DFT results

According to DFT-PBEsol, CrB-type nickel monoboride (at 3 GPa) has a λ of 0.222 and an electron mean free path at room temperature of 12.00 nm.